BaGa intermetallic (space group P6_3/mmc) by PET-MAD-S 1.6 (machine-learned potential) → atomic volume 35.8 A^3/atom
InBi intermetallic (space group P4/nmm), Si-for-Bi substitution, 6.25% Si by PBEsol → length of lattice vector a 4.841 Å, unit cell dimension c 4.918 Å, average distance from the dopant site to its 4 nearest neighbors 2.857 Å, volumetric strain based on volume per atom -1.308 %